Computed values

Compound	Space group	Case	Functional	Remark	Result
gas-phase ligand-exchange TS for ZrCl4 + Zn(C2H5)2 → Zr(C2H5)Cl3 + Zn(C2H5)Cl	-	on the S = 0 spin surface	ωB97X-D3(BJ)	-	bond-breaking Zr···Cl distance 2.50 Å; Mayer bond order of the scissile zirconium–chlorine bond 0.72; bond-breaking Zn···C distance 2.13 Å; Mayer bond order of the scissile zinc–carbon bond 0.55; length of the forming Zr–C bond 2.41 Å; Mayer bond order of the developing zirconium–carbon bond 0.54
B-doped wurtzite Ga0.75Sc0.25N with B on 2.08% of cation sites	-	stress-free, one Ga35Sc12BN48 SQS, homogeneous ferroelectric reversal along the path through the layered-hexagonal nonpolar reference	DFT (r2SCAN)	-	spontaneous polarization Ps (half the switched charge along c) 121.2 μC cm⁻²
C on B's site beside an adatom of H in free-standing monolayer h-BN	-	-	hybrid DFT (HSE06)	the same atoms are lower as another defect; one charge is never the lowest in HSE06 (negative U); the conduction band edge is a weakly bound state; such values missed their lab check	(2+/+) thermodynamic transition level below the conduction band edge 6.10 eV
β-Si3N4(0001) terminated with 6.0 NH2 and 6.0 NH groups per nm²	-	reaction N-H* + HfCl4 → N-HfCl3* + HCl (first ligand exchange), 1.50 nm² surface cell	rev-vdW-DF2//r2SCAN+rVV10	r2SCAN+rVV10 missed its lab check on barriers; a lower path may exist	transition-state energy relative to the separated reactants -0.20 eV; reverse activation energy from an intermediate 0.73 eV
corundum (Al2O3)	-	Cu_i defect, charge 0, spin 1/2, about C1 symmetry, nucleus: O with 4 Al at 1.85 to 2.02 Å, 1.85 Å from the atom with the most spin	hybrid DFT (HSE06)	this charge is never the stable one	principal component of A(¹⁷O) with the smallest absolute value -26.6 MHz; ¹⁷O HFC principal value Aii (second largest in magnitude) -26.7 MHz; principal component of A(¹⁷O) with the largest absolute value -32.9 MHz; core-polarisation term of the isotropic ¹⁷O HFCC 0.91 MHz
SiH2I2(ads) → SiHI2(ads) + H(ads) on HfSi(210) (Si termination, b < c < a setting)	-	-	harmonic transition-state theory on RPBE//rev-vdW-DF2	an adsorbate has partly split; it probably has a faster way to split	log₁₀(k_−1/s⁻¹), reverse step, per site with θ = 1 for each reacting adsorbate, T = 300 °C 8.8
(101) surface of α-cristobalite SiO2 with 4.9 Q³ silanols per nm²	-	reaction O-ZrCl3* + H → O-ZrCl2* + HCl (ligand's removal by a hydrogen atom; following O-H* + ZrCl4 → O-ZrCl3* + HCl; the grafted Zr is bonded to one O and one OH of the surface), 1.63 nm² supercell	r2SCAN+rVV10	-	E_HOMO − E_vac of the slab before the reaction step -8.28 eV; energy of the slab's lowest unoccupied state relative to the vacuum level before reaction -3.47 eV; change in outward dipole moment per cell from the initial surface to the transition state 0.00 e Å
WSi2	I4/mmm	C11b-type, [001] compression, transverse and shear stresses relaxed	DFT (r2SCAN)	-	lateral strain ε_lat parallel to [100] at 12% axial shortening 2.5 %; lateral strain ε_lat parallel to [100] at 14% axial shortening 3.3 %; lateral strain ε_lat parallel to [100] at 16% axial shortening 4.5 %
gaseous C2F5COF	-	name: pentafluoropropionyl fluoride	r2SCAN-D4//ωB97X-D3(BJ)	-	IP_ad 11.56 eV
bare Cu(111)	-	reaction [C5H4N]* + Hf(MeCp)2Me(OMe) → Me* + [C5H4N]Hf(MeCp)2(OMe)* (Hf(MeCp)2Me(OMe) = methoxo(methyl)bis(methylcyclopentadienyl)hafnium) at a full inhibitor layer of pyridine (bound by pyridine → C5H4N* + ½ H2; 4.7 per nm²), less one molecule per cell,, 1.48 nm² cell, gas at 10 Pa	transition-state theory on optB88-vdW//r2SCAN+rVV10	not checked against measurements; from a constrained structure, not a true saddle; with estimated vibrations	Arrhenius activation energy referenced to the adsorbed state at 250 °C 2.58 eV; log10 of the rate constant from the adsorbed state in s⁻¹ at 250 °C -12.1; log10 of the reactive sticking coefficient at 250 °C -20.1
the gas-phase reaction GaCl2(OH) → GaCl(OH) + Cl	-	-	a collision-limit estimate on PBE0-D3(BJ)	not checked against measurements	log₁₀ of the upper-bound high-pressure-limit rate coefficient in s⁻¹ at 200 °C -27.6; log₁₀ of the upper-bound high-pressure-limit rate coefficient in s⁻¹ at 300 °C -19.8; log₁₀ of the upper-bound high-pressure-limit rate coefficient in s⁻¹ at 400 °C -14.4
substitutional Ti_Hf defect at the (100) 180° domain wall of Pca2_1 Hf0.5Zr0.5O2	-	with the tetragonal pattern reversed and the polar layers in register, cations ordered in planes that alternate along c, charge 0, defect at (0, 0, 0) of the non-polar parent's cell, one defect per 51 Å² of wall, wall moving with oxygen crossing the cation plane	LDA on r2SCAN+rVV10 geometries	not checked against measurements; the wall slides freely from some places	overall barrier to wall passage through the defect, lower-barrier direction 0.252 eV; highest overall energy barrier for domain-wall motion past the defect in the harder direction 0.254 eV
Ru(0001) slab with an ordered (2×2) overlayer of O adatoms in threefold hcp positions (¼ monolayer)	-	intact adsorbed Hf(NMe2)4, adsorption density 0.99 nm⁻²	r2SCAN on r2SCAN+rVV10 geometries	-	Φ (with adsorbate) 3.90 eV
clean Si0.75Ge0.25(001)-2×1	-	band of the symmetric Ge-H stretch of GeH3 bonded to Si (one mode per cell) at the reacting site after the step GeH4(g) → GeH3* + H* (at the two atoms of one dimer (bare Si and bare Si)), 2.4 nm² cell	DFT-PBEsol	the product may have lower forms	harmonic wavenumber 2055 1/cm
gas-phase dissociation Cl2O⁻ (much stretched) → ClO⁻ + Cl	-	-	ωB97M-V//ωB97X-D3(BJ)	not checked against measurements	E_diss at 0 K 1.75 eV
zinc-blende-type ZnO alloyed with Sr at a cation fraction of 16.7%	-	fully relaxed, single Zn40Sr8O48 SQS	r2SCAN+rVV10	not checked against measurements	relative energy with respect to the wurtzite phase 30.1 meV per formula unit